{"formula": "GaAlInYO₆", "sg": "R3", "xc": "DFT-PBEsol", "density [g/cm³]": 6.159, "mean distance to the nearest neighbour [Å]": 1.968, "lattice constant a [Å]": 5.278, "lattice constant c [Å]": 13.29, "mean distance from In to its 6 nearest neighbours [Å]": 2.212, "mean distance from Y to its 6 nearest neighbours [Å]": 2.303}